- Sr₃B₂S₆ (No. 15), interstitial S: hybrid DFT (HSE06) (remark: further charges may be stable) ε(0/2-) − E_v 1.79 eV, E_c − ε(0/2-) 1.51 eV
- SrHgGeSe₄ (No. 40), (100) face, outermost layer half a plane of Sr, subsurface Se, from the bulk band edges: hybrid DFT (HSE06) E_vac − E_VBM 4.88 eV
- Ba₃Pt₂ (No. 166): r²SCAN+rVV10 area-normalized exfoliation energy 34.4 meV/Å², energy of exfoliation 122 meV/atom, exfoliation energy from a more stable stacking 35.2 meV/Å², Fermi-level DOS of the isolated layer 0.48 per eV per atom, work function of the layer 2.65 eV
- KNdS2 (R-3m), F on S's site, in the growth that favours it most: r²SCAN+rVV10 with HSE06 band edges defect formation energy E^f for a mid-gap Fermi level -0.39 eV
- CdZnSe₂ (No. 8), substitutional Sm on the Cd site, 2a position with (x, y, z) = (0.24, 0, 0.73): r²SCAN+rVV10 with HSE06 band edges (remark: 4f levels left out) ε(+/0) − E_v 1.83 eV, E_c − ε(+/0) 0.02 eV
- C₆H₆Cl₂FeN₂S₂ (No. 15), (001) face, outermost layer S, subsurface H, from the bulk band edges: hybrid DFT (HSE06) E_vac − E_VBM 4.87 eV
- Cr₄Al₁₁ (No. 2), (101̄) face, outermost layer Al, subsurface Al and CrAl₃: DFT (r2SCAN) surface formation energy 1.37 J/m^2
- monoclinic ZnWO₄, substitutional Sm on the Zn site, under the most favorable growth conditions for the defect: r²SCAN with HSE06 band edges (remark: further charges may be stable) defect formation energy E^f for a mid-gap Fermi level -0.34 eV
- MoSbOF₉ (No. 14), (001) face, outermost layer half a plane of F, subsurface half a plane of F and O: r²SCAN+rVV10 theoretical surface band gap 4.15 eV
- U₂Co₂Al (No. 127), (201) face, outermost layer Co, subsurface U: DFT (r2SCAN) electron work function 3.11 eV
- Li₂MgBr₄ (No. 65), (010) face, outermost layer half a plane of MgBr₂, subsurface Br, from the bulk band edges: hybrid DFT (HSE06) electron affinity χ 1.92 eV
- NaHSeO₄ (No. 14), (102̄) face, outermost layer half a plane of O, subsurface H, from the bulk band edges: hybrid DFT (HSE06) E_vac − E_VBM 9.33 eV
- LiCuO (No. 139), substitutional Zn on the Cu site: hybrid DFT (HSE06) ε(+/0) − E_v 1.60 eV, E_c − ε(+/0) 0.69 eV, ε(0/-) − E_v 2.01 eV, E_c − ε(0/-) 0.28 eV
- baddeleyite-type HfO₂, Ca-N pair (Ca_Hf–N_O): hybrid DFT (HSE06) (remark: the host may rearrange around Ca_Hf–N_O(+5); Ca_Hf–N_O(+5) may not be converged; shallow levels aren't counted) highest stable charge state q_max 5 e
- Mg3Hf2ZrN6 (C2/m), (131) surface, ending in Mg3Hf2ZrN6 over Mg3Hf2ZrN6, from the bulk band edges: DFT (r2SCAN) electron affinity χ 2.81 eV
- GaVO4 (I-4), (100) surface, ending in O over O and GaV: DFT (r2SCAN) surface formation energy 0.66 J/m^2
- Mg₂Al₂S₅ (No. 164), Mg vacancy: r²SCAN+rVV10 with HSE06 band edges (remark: further charges may be stable) PL FWHM (300 K, electron capture, initial charge -1) 0.45 eV
- gamma-Si3N4 (Fd-3m), N on Si's site, site 8a at 0.12 0.12 0.12: r²SCAN with HSE06 band edges (remark: further charges may be stable) emission linewidth at 300 K for hole capture by the -1 charge state 0.64 eV
- orthorhombic perovskite YScO₃, Sc vacancy: r²SCAN with HSE06 band edges (remark: further charges may be stable) ZPL of the conduction-band-to-defect transition (initial charge state +1) 4.66 eV, relaxation energy for electron capture in charge state +1 3.09 eV, mean energy of the phonons coupled to electron capture by a center of charge +1 50 meV, lower-bound estimate of the Huang–Rhys parameter S for electron trapping in charge state +1 61.7, classical activation energy for non-radiative electron capture by a centre of charge +1 0.20 eV, peak photon energy emitted if electron capture by the +1 charge state is radiative 1.56 eV
- ZnCrF₆ (No. 148), (011̄2) face, outermost layer F, subsurface 2 F: r²SCAN+U displacement of surface fluorine atoms away from the middle of the slab 0.07 Å
- K₂Ca₆Si₄O₁₅ (No. 13), Ca vacancy, Wyckoff position 2e (0, 0.7, 0.25), at the chemical potential limit most favorable to the defect: r²SCAN with HSE06 band edges (remark: further charges may be stable) defect formation energy at the valence band maximum (q = +1) 4.65 eV, defect formation energy at the valence band maximum (q = 0) 4.35 eV, defect formation energy at the valence band maximum (q = -1) 4.43 eV, defect formation energy at the valence band maximum (q = -2) 6.32 eV
- MnGaSe₃ (No. 62), (001) face, outermost layer Se, subsurface Se and Mn: DFT (r2SCAN) local magnetic moment of the topmost Mn atoms 3.93 Bohr magnetons
- Wadsley–Roth Nb₉O₂₁(PO₄) (No. 82), (100) face, outermost layer half a plane of O, subsurface NbO₂, from the bulk band edges: DFT (r2SCAN) E_vac − E_VBM 7.67 eV
- ZrIn₃ (No. 139), (114) face, outermost layer ZrIn₃, subsurface ZrIn₃: DFT (r2SCAN) surface formation energy 0.83 J/m^2